With r2SCAN + transition-state theory with r2SCAN vibrations, we obtain for zirconium trialuminide (Pm-3m) (0.2 at% Al above stoichiometry) (remark: this method missed its lab check on diffusion in compounds; a lower path may exist) an Arrhenius activation energy of the Zr net-transport diffusion coefficient (not the tracer one) at 300 °C of 3.38 eV, a log10 D_Zr (cm²/s) at 100 °C, net transport, not tracer of -46.4, a log10 D_Zr (cm²/s) at 300 °C, net transport, not tracer of -30.5, a log10 D_Zr (cm²/s) at 400 °C, net transport, not tracer of -26.1, a pre-exponential factor of the net-transport (not tracer) diffusion coefficient of Zr of 0.2 cm²/s and a diffusion activation volume of Zr, net mass transport rather than tracer of 1.38 atomic volumes.